First-principles data

Mn2Ge [P63/mmc, no. 194]; r2SCAN+rVV10; density of electronic states g(E) within roughly 0.2 eV on either side of the Fermi level 0.468 states/eV per atom; spin polarisation near the Fermi level -14.17 %; largest atomic spin magnetic moment 3.420 Bohr magnetons
La2GaNiO6 [R-3, no. 148]; HISS; magnetic moment 0.10 μB per atom
ordered In0.5Ga0.5As [P3m1, no. 156], on the lattice of InGaSb2; GGA-PBEsol; calculated bandgap 0.00 eV [measured: unstrained In0.5Ga0.5As (alloy, F-43m): band gap = 0.81 eV]
C54 RuAl2, -1% biaxial strain in the (001) plane; GGA-PBEsol; energy relative to the unstrained structure 3.313 meV/atom; average in-plane stress (tensile positive) -3.928 GPa
KY2FeO6 [R-3, no. 148]; TPSSh; largest atomic spin magnetic moment 2.540 Bohr magnetons
ordered SrGaAlTe0.5S3.5 [Cm, no. 8], -2.4% uniaxial strain along [100]; GGA-PBEsol; V/N 23.6 A^3/atom
TlInCd2F4Cl2 [I4mm, no. 107]; DFT-LDA; calculated bandgap 1.13 eV
BaNiRhP2 [I-4m2, no. 119]; GGA-PBEsol; frequency of the lowest Γ-point optical mode (negative values denote imaginary frequencies) 88.87 cm-1